DFT results

[LDA] Cs₂SnP₂Se₆ [No. 14]: formation energy = -0.60 eV per atom
[r2SCAN+rVV10, corrected for spin-orbit coupling] NbI5 [P-1]: formation energy = -0.52 eV per atom [lab value: NbI5 (phase not stated): formation enthalpy = -0.468 eV/atom (298 K)]
[PET-OMATPES (a learned potential that was trained on r2SCAN), at its own relaxed structure and not DFT's] Heusler Rh₂MnGe [No. 225]: formation energy = -0.63 eV per atom
[AM05] antifluorite potassium selenide: lattice constant a = 7.687 Å [lab value: a = 7.68 Å (fluorite, X-ray diffraction)]